Computed values

- magnesium metasilicate (space group Pbcn), -4.5% biaxial (010) strain at constant perpendicular cell length: LDA mean nearest-neighbour distance 1.665 Å, shortest bond length from Mg to its first coordination sphere 1.933 Å, maximum first-shell bond length around magnesium 2.168 Å